Simulation summary

Calculations on the V$_{\mathrm{Si}}$ (q = 0) defect (6-fold site) in LaRhSi$_{2}$ (space group P2$_{1}$/m) (32-atom cell, from the pure elements) with r2SCAN+rVV10 (remark: doubtful: it includes the strain energy of another functional's geometry) yield a defect formation energy of 1.5 eV.

With GGA-PBEsol, we obtain for the neutral Au vacancy in hexagonal InAuTi4N2 (space group P-6m2) (relative to the pure elements, supercell of 32 atoms) a defect formation energy of 2.2 eV.

Calculations on the Li$_{\mathrm{i}}$ (q = 0) defect in SnGe$_{15}$ (space group Cm) (48-atom cell, Sn-rich) with GGA-PBEsol (remark: doubtful: it relaxed to a cell whose proportions differ from the given one's by over 8%) yield a defect formation energy of -0.1 eV.

With DFT-LDA, we obtain for the V$_{\mathrm{Te}}$ (q = 0) defect (7-fold site) in Sc$_{7}$Ge$_{2}$Te$_{2}$ (space group Imm2) (33-atom cell, from the pure elements) (remark: doubtful: it includes the strain energy of another functional's geometry) a defect formation energy of 4.3 eV.

Calculations on the V$_{\mathrm{Ga}}$ (q = 0) defect in Sc$_{4}$Ru$_{2}$NiGa (space group R$\bar{3}$m) (32-atom cell, from the pure elements) with HSE (remark: doubtful: it includes the strain energy of another functional's geometry) yield a defect formation energy of 1.8 eV.

With N12, we obtain for the V$_{\mathrm{Zr}}$ (q = 0) defect (4-fold site) in Zr$_{4}$CuN$_{2}$ (space group P2$_{1}$/m) (28-atom cell, from the pure elements) (remark: doubtful: it includes the strain energy of another functional's geometry) a defect formation energy of 5.0 eV.

Calculations on a neutral Si-on-Zn antisite (site 2 of 3) in La2Zn4Al3Si (space group P-4m2) (40-atom cell, from the pure elements) with GGA-PBEsol yield a defect formation energy of 0.0 eV.

With r²SCAN, we obtain for the Sn$_{\mathrm{Rh}}$ (q = 0) defect (9-fold site) in HfRhSn (space group P$\bar{6}$2c) (36-atom cell, from the pure elements) a defect formation energy of 4.6 eV.

Calculations on the V$_{\mathrm{Rh}}$ (q = 0) defect in LaRhGa$_{6}$ (space group P4/mmm) (32-atom cell, from the pure elements) with HSE (remark: doubtful: it includes the strain energy of another functional's geometry) yield a defect formation energy of 2.9 eV.

Calculations on a neutral F interstitial in Fr2KAgF6 (space group Fm-3m) (30-atom cell, from the pure elements) with r²SCAN yield a defect formation energy of 0.5 eV.

With r²SCAN, we obtain for the Co$_{\mathrm{B}}$ (q = 0) defect in Co$_{8}$NiB$_{2}$Si$_{4}$ (space group I$\bar{4}$2m) (30-atom cell, from the pure elements) (remark: doubtful) a defect formation energy of 1.8 eV.

Calculations on a neutral Cu-on-Al antisite (site 1 of 3) in La2Cu3ZnAl4 (space group P-4m2) (30-atom cell, from the pure elements) with HSE (remark: doubtful: it includes the strain energy of another functional's geometry) yield a defect formation energy of 1.1 eV.